Compound & Space group & Case & Functional & Remark & Formation energy E$_{f}$ [eV] \\
\hline
Si$_{4}$GeSn$_{3}$ & R3m & Sn$_{\mathrm{Si}}^{×}$ (next to 4 Si), 32 atoms per supercell, pure elements as reference & RPBE & doubtful: it includes the strain energy of another functional's geometry & 0.39 \\